At the LDA level, a two-dimensional crystal of InS (indium monosulfide) shows a calculated energy gap of 1.67 eV.